MoBr₄* → MoBr₃* + Br* on Mo(110) precovered with 5.3 Br/nm², 1.12 nm² cell by harmonic transition-state theory on rev-vdW-DF2 (remark: this method missed its lab check on clean surfaces' barriers; the layer rearranges into a higher form than its reference, and a lower one may exist; the barrier may be too high, as the path starts above the reactants' lowest state; no saddle, and the path may rise further) -> log10 of the backward rate constant in s⁻¹ (300 °C, per site at unit coverages) 2.4